transition-state theory on rev-vdW-DF2//r2SCAN+rVV10 gives the reaction Si3H8(g) → SiH(SiH3)2* + H* (dissociative adsorption) at the two atoms of one dimer (bare Si and bare Si) on otherwise Cl-terminated Si(001)-(2×1) (2.36 nm² cell) (remark: r2SCAN+rVV10 missed its lab check on barriers) a log10 of the pseudo-first-order rate constant (s⁻¹) for reaction of a free site with the gas at 1 Torr and 400 °C of 4.2, a log10 of the pseudo-first-order rate constant (s⁻¹) for reaction of a free site with the gas at 1 Torr and 600 °C of 3.5, a log10 of the pseudo-first-order rate constant (s⁻¹) for reaction of a free site with the gas at 1 Torr and 800 °C of 3.0, a log10 of the pseudo-first-order rate constant (s⁻¹) for reaction of a free site with the gas at 1 Torr and 1000 °C of 2.7, a base-10 log of the elementary-step rate constant, in s⁻¹, from the adsorbed initial state at 400 °C of 11.2 and a base-10 log of the elementary-step rate constant, in s⁻¹, from the adsorbed initial state at 600 °C of 11.6.